{"compound": "MoSi2", "space_group": "I4/mmm, #139", "system": "Pt solute, rich limits set by the pure elements or spontaneous vacancies, ignoring other compounds", "method": "RPBE on r²SCAN geometries", "remark": "the same calculation in r2SCAN missed its lab check; may not be converged with the cell's size; this route is in doubt", "equilibrium Ea for Mo-vacancy-assisted diffusion from the ground-state site, Mo-rich [eV]": 9.64, "Q (V_Si mechanism, equilibrium, Mo-rich, from the most stable site) [eV]": 2.04, "Q (V_Mo mechanism, equilibrium, Si-rich, from the most stable site) [eV]": 7.69, "equilibrium Ea for Si-vacancy-assisted diffusion from the ground-state site, Si-rich [eV]": 4.22}
{"compound": "Mo2N", "space_group": "I41/amd", "system": "dissolved Ti, rich limits set by the pure elements or spontaneous vacancies, ignoring other compounds", "method": "r²SCAN", "remark": "this method missed its lab check; the host's order may not be its lowest; the perfect host can distort, which makes this less sure; may not be converged with the cell's size; this route is in doubt", "equilibrium Ea for Mo-vacancy-assisted diffusion from the ground-state site, Mo-rich [eV]": 2.99, "Q (V_Mo mechanism, equilibrium, N-rich, from the most stable site) [eV]": 2.97}